| Compound | Symmetry | Method | Density of states within about 0.4 eV of the Fermi level [states/eV per atom] |
|---|---|---|---|
| Zr8Ni | I4/mmm | TASK | 1.284 |